1. In2GaAlN4 (R3m): PBEsol (remark: without LO-TO splitting) top zone-centre optical mode 763 cm-1
2. WS3 (P2_1/c): PBEsol formation enthalpy -0.35 eV/atom